Relaxed structures from a DFT study of Ru(cyclo[C(C(CH3)2)CHCHC(CH3)CHCH])(chd) adsorbed on Ru(10-11)

They can include metastable forms and reference structures, such as a clean host or a free molecule. Learned potentials proposed many of the starting structures, and made any amorphous part.

A slab (C16H21Ru97), relaxed in rev-vdW-DF2 with the first 48 atoms held:
134
Lattice="12.7002 0 0 -2.2867 12.4927 0 0 0 25" pbc="T T F"
Ru -0.196 1.928 6
Ru 6.154 1.928 6
Ru 1.54 4.01 6
Ru 7.89 4.01 6
Ru 3.275 6.092 6
Ru 9.625 6.092 6
Ru -1.339 8.174 6
Ru 5.011 8.174 6
Ru 0.396 10.256 6
Ru 6.746 10.256 6
Ru 2.132 12.338 6
Ru 8.482 12.338 6
Ru 2.401 1.528 6.343
Ru 8.751 1.528 6.343
Ru 4.136 3.61 6.343
Ru 10.486 3.61 6.343
Ru -0.478 5.692 6.343
Ru 5.872 5.692 6.343
Ru 1.257 7.774 6.343
Ru 7.607 7.774 6.343
Ru 2.993 9.856 6.343
Ru 9.343 9.856 6.343
Ru -1.622 11.938 6.343
Ru 4.728 11.938 6.343
Ru 4.419 1.61 8.058
Ru 10.769 1.61 8.058
Ru -0.196 3.692 8.058
Ru 6.154 3.692 8.058
Ru 1.54 5.774 8.058
Ru 7.89 5.774 8.058
Ru 3.275 7.856 8.058
Ru 9.625 7.856 8.058
Ru -1.339 9.939 8.058
Ru 5.011 9.939 8.058
Ru 0.396 12.021 8.058
Ru 6.746 12.021 8.058
Ru 0.665 1.21 8.401
Ru 7.015 1.21 8.401
Ru 2.401 3.292 8.401
Ru 8.751 3.292 8.401
Ru 4.136 5.374 8.401
Ru 10.486 5.374 8.401
Ru -0.478 7.456 8.401
Ru 5.872 7.456 8.401
Ru 1.257 9.539 8.401
Ru 7.607 9.539 8.401
Ru 2.993 11.621 8.401
Ru 9.343 11.621 8.401
Ru 2.667 1.289 10.137
Ru 4.41 3.348 10.104
Ru 10.748 3.384 10.146
Ru 6.135 5.471 10.148
Ru 7.912 7.55 10.109
Ru 9.62 9.635 10.136
Ru -1.348 11.712 10.137
Ru 4.994 11.716 10.148
Ru 9.018 1.32 10.157
Ru -0.214 5.472 10.155
Ru 1.549 7.52 10.171
Ru 3.294 9.619 10.183
Ru 5.277 0.867 10.498
Ru 11.616 0.901 10.469
Ru 0.644 2.982 10.474
Ru 6.99 3.013 10.507
Ru 2.381 5.05 10.46
Ru 8.712 5.076 10.507
Ru 4.128 7.147 10.509
Ru 10.481 7.148 10.489
Ru -0.459 9.215 10.483
Ru 5.883 9.241 10.463
Ru 1.292 11.276 10.498
Ru 7.592 11.325 10.477
Ru 0.937 0.956 12.139
Ru 7.327 0.998 12.141
Ru 2.674 3.024 12.119
Ru 9.042 3.047 12.147
Ru 4.322 4.989 12.124
Ru 10.797 5.113 12.132
Ru 6.286 7.327 12.117
Ru 7.937 9.311 12.127
Ru 9.641 11.385 12.143
Ru -0.214 7.184 12.155
Ru 1.544 9.303 12.165
Ru 3.304 11.402 12.239
Ru 3.502 0.577 12.42
Ru 9.895 0.596 12.421
Ru 5.236 2.624 12.414
Ru 11.608 2.662 12.419
Ru 0.638 4.708 12.421
Ru 10.482 8.95 12.406
Ru -0.514 11 12.391
Ru 5.922 11.024 12.418
Ru 8.816 6.825 12.522
Ru 6.948 4.776 12.569
Ru 2.422 6.698 12.584
Ru 4.278 8.875 12.573
Ru 4.859 6.55 13.836
C 1.194 8.077 14.331
C 1.479 9.497 14.275
C 2.856 9.965 14.424
C 3.184 11.399 14.439
H 1.119 12.259 14.386
H 0.132 7.801 14.461
H 8.931 4.608 14.568
C 8.18 5.404 14.562
H 7.216 8.417 14.642
H 0.665 10.169 14.584
C 8.649 6.771 14.684
H 5.385 11.233 14.687
C 2.167 7.106 14.764
C 3.859 8.975 14.753
H 4.723 0.882 14.93
C 6.825 5.032 14.86
C 2.092 12.33 14.947
H 6.993 0.352 14.98
H 6.623 3.965 15.015
H 0.723 5.504 15.041
H 9.707 6.837 14.971
C 3.498 7.604 15.149
C 4.503 11.77 15.103
H 4.765 9.355 15.232
C 7.74 7.783 15.383
H 2.393 5.067 15.483
C 1.656 5.882 15.496
C 5.943 5.982 15.555
H 8.361 8.468 15.984
H 1.802 12.092 15.991
H 5.206 5.474 16.198
H 3.822 7.305 16.157
H 4.482 11.543 16.19
C 6.687 7.103 16.271
H 1.435 6.136 16.55
H 5.986 7.856 16.668
H 7.195 6.66 17.152
